r2SCAN+rVV10 predicts that a freestanding (010)-oriented HfO2 thin film 6 cation layers thick, cut from the ferroelectric orthorhombic Pca2_1 phase (polar axis c, with 4 H2O taken up on each face per 26 Å² cell) (remark: this method missed its lab check) has a surface formation energy (mean of both faces, relative to the crystal and free H2O at 0 K) of -1.05 J m⁻² and a binding energy per adsorbed H2O relative to the pristine film (negative for favorable binding) of -1.388 eV.
r2SCAN on r2SCAN+rVV10 geometries gives a vacuum-separated Hf0.5Zr0.5O2 (-101) slab containing 8 cation layers and constructed from the monoclinic structure (space group P21/c) (Hf and Zr in alternate planes, with 1 × (3 O replaced by 2 N) on each face per 35 Å² cell) (remark: not checked against measurements) a surface formation energy (mean of both faces, relative to the crystal and free NH3 and H2O at 0 K) of 3.58 J m⁻², a relative energy (references: monoclinic P21/c bulk, free NH3 and free H2O, 0 K) of 979.8 meV per cation, a reaction energy per 3 O replaced by 2 N in the bare film, consuming NH3 and releasing H2O (negative if favorable) of 4.498 eV and an abs. face-to-face vacuum-level offset of 0.01 eV.
PBEsol on r2SCAN+rVV10 geometries predicts that a vacuum-separated ZrO2 (111) slab containing 5 cation layers and constructed from the monoclinic structure (space group P21/c) (with 1 × (O added as a peroxide) on each face per 49 Å² cell) (remark: not checked against measurements) has a surface formation energy (mean of both faces, relative to the crystal and free O2 at 0 K) of 1.33 J m⁻², an E − E_ref (ref.: bulk monoclinic P21/c with isolated O2 at 0 K) of 410.8 meV per cation, an energy change on O2 uptake by the bare film to form peroxide, per oxygen atom added (negative if favored) of 0.152 eV and an abs. face-to-face vacuum-level offset of 0.00 eV.